Computed values

We ran HSE on threefold-coordinated Si atom bonded to two Si and one O, close to the interface of HfO₂/SiO₂ on Si(001) (0.6 Å into the Si from interface 1, the upper (001) face of Si against SiO2, total charge 0, reaction: Si-H + H2O → Si-OH + H2) (remark: one path at one site in one model; the molecule starts bonded to another atom; not checked against measurements) and found that its initial-state energy EIS referenced to the isolated neutral passivated dangling bond and H₂O(g) is -1.46 eV.
We ran HSE on a Si dangling bond (backed by two Ge and one Si) near the interface of HfO2/SiO2 on Si0.75Ge0.25(001) strained to Si (0.6 Å into the Si0.75Ge0.25 from interface 4, the lower (001) face of Si0.75Ge0.25 against SiO2, total charge 0, reaction: Si-F + H2O → Si-OH + HF) (remark: one path at one site in one model; not checked against measurements) and found that its initial-state energy EIS referenced to the isolated neutral passivated dangling bond and H₂O(g) is 0.45 eV, its energy of the activated complex (ref. charge-neutral passivated site alone and free H₂O) is 2.09 eV and its energy of the final state with respect to the neutral passivated site alone and a free H₂O molecule is 0.74 eV.
When a Si dangling bond (backed by three O) near the interface of SiO2 on Si0.75Ge0.25(001) strained to Si (3.6 Å into the amorphous SiO2 from interface 2, total charge 0, reaction: Si-Cl + H2O → Si-OH + HCl) is calculated with r2SCAN+rVV10 (remark: one path at one site in one model; the reactants have a lower arrangement; not checked against measurements), the initial-state energy EIS referenced to the isolated neutral passivated dangling bond and H₂O(g) is -0.35 eV.
When a •Si≡C_3 centre near the polar-face 4H-SiC/SiO₂ interface (0.8 Å into the 4H-SiC from interface 1, the Si face, (0001), of 4H-SiC against SiO2, total charge 0, reaction: Si-H + H2O → Si-OH + H2) is calculated with HSE (remark: one path at one site in one model; not checked against measurements), the initial-state energy EIS referenced to the isolated neutral passivated dangling bond and H₂O(g) is -0.18 eV, the energy of the activated complex (ref. charge-neutral passivated site alone and free H₂O) is 1.89 eV and the energy of the final state with respect to the neutral passivated site alone and a free H₂O molecule is -0.18 eV.